First-principles data

Q: What does WC give for Ti3Pb (space group Pm-3m)?
A: The lowest zone-center optical phonon frequency (negative if imaginary) is 135.3 cm-1, the reflectance (589 nm) is 60.82 %, the refractive index at 589 nm is 2.792, the k at 589 nm is 3.759, the refractive index at 193 nm is 1.381 and the k at 193 nm is 2.581.

Q: What does LDA+SOC give for CsKCa2P2 (space group P4mm)?
A: The lowest zone-center optical phonon frequency (negative if imaginary) is 52.01 cm-1.

Task: estimate the EAM (force field) result for Ni2Cu5 (space group C2/c).
Answer: lowest zone-center optical phonon frequency (negative if imaginary) 103.8 cm-1

Q: What does WC give for CuTlTe2 (space group P-4m2)?
A: The lowest zone-center optical phonon frequency (negative if imaginary) is 36.17 cm-1.

Task: estimate the SevenNet-0 (machine-learned potential) result for AgZnPO4 (silver zinc phosphate) (space group I-4).
Answer: lowest zone-center optical phonon frequency (negative if imaginary) 49.39 cm-1

Q: What does MACE-MPA-0 (machine-learned potential) give for RhCo2Ir9 (space group P4/mmm)?
A: The lowest zone-center optical phonon frequency (negative if imaginary) is 81.64 cm-1.

Task: estimate the HSE06+D3 result for tetragonal CHN (external pressure of 2 GPa).
Answer: lowest zone-center optical phonon frequency (negative if imaginary) 250.2 cm-1

Q: What does PET-OMat-S (machine-learned potential) give for Mn3Si (space group Pm-3m)?
A: The lowest zone-center optical phonon frequency (negative if imaginary) is 239.6 cm-1.

Q: What does PET-OMAD-S+D3(BJ) (machine-learned potential) give for C2H6Cd (space group P2_1/c) (external pressure of 6 GPa) (remark: doubtful: it relaxed to a cell whose proportions differ from the given one's by over 8%)?
A: The lowest zone-center optical phonon frequency (negative if imaginary) is 57.62 cm-1.

Task: estimate the DFT-PBEsol result for ordered Ge0.5Si0.5O2 (space group I4_1md).
Answer: lowest zone-center optical phonon frequency (negative if imaginary) 183.1 cm-1, one-third of the trace of the high-frequency dielectric tensor 3.915, mean long-wavelength refractive index 1.978 and birefringence n_∥ − n_⊥ relative to the optic axis 0.070

Task: estimate the DFT-PBEsol result for Ti5In3 (space group Cmmm).
Answer: lowest zone-center optical phonon frequency (negative if imaginary) 83.69 cm-1

Task: estimate the SevenNet-l3i5 (machine-learned potential) result for Ru2RhNi2Pt5 (space group R-3m).
Answer: lowest zone-center optical phonon frequency (negative if imaginary) 43.94 cm-1

Task: estimate the MACE-MPA-0 (machine-learned potential) result for KNa2PO4 (space group I-42m).
Answer: lowest zone-center optical phonon frequency (negative if imaginary) 95.32 cm-1

Task: estimate the rVV10 result for C9H8BrNO (space group P-1) (external pressure of 4 GPa).
Answer: lowest zone-center optical phonon frequency (negative if imaginary) 69.51 cm-1

Q: What does DFT-r2SCAN give for U2OsC2 (space group I4/mmm) (+3.6% biaxial strain in the (001) plane, other dimensions held) (remark: doubtful)?
A: The lowest zone-center optical phonon frequency (negative if imaginary) is 79.51 cm-1.

Q: What does N12 give for Y3SiN (space group Pm-3m)?
A: The lowest zone-center optical phonon frequency (negative if imaginary) is 152.4 cm-1.